1. CsCl-type IrAl(110)–C–CsCl-type IrAl(110) junction with 7.9 C atoms per nm², stacking from bottom to top, close-packed rows parallel: LAK + Landauer transport (remark: the same calculation in r2SCAN missed its lab check on sharp joins of pure metals; an idealized interface; a lower structure may exist) RA 7.50 fΩ m², average electron reflection coefficient 67.9 %, G/A (Landauer) 0.09055 ×10¹⁵ S/m²
2. the (22-43)[1-100] symmetric tilt grain boundary in hcp Ti: LDA + Landauer transport (remark: the same calculation in r2SCAN missed its lab check; its magnetic state is unsure) RA 2.49 fΩ m², average electron reflection coefficient 61.7 %, G/A (Landauer) 0.2476 ×10¹⁵ S/m²
3. the fcc Ir(111) / about 10 Å of melt-quenched Ta2N / fcc Ir(111) junction, mean of 3 small samples, listed from the bottom up, close-packed rows parallel, the two leads twinned: r2SCAN + Landauer transport (remark: this method missed its lab check on sharp joins of pure metals; a learned potential made the glass) RA 3.31 fΩ m²
4. the rock-salt TaC(001) / fcc Ir(111) junction, listed from the bottom up, matched at 10:15 surface cells, strained by up to 1.9%, each crystal's close-packed rows turned from the last one's by 4°: PBEsol+SOC + Landauer transport (remark: the same calculation in r2SCAN missed its lab check on sharp joins of pure metals; an idealized interface) RA 1.57 fΩ m², mean probability of reflection for electrons arriving from the underlying TaC 55.2 %, average electron reflection coefficient, incident from the top Ir 76.4 %, G/A (Landauer) 0.4194 ×10¹⁵ S/m²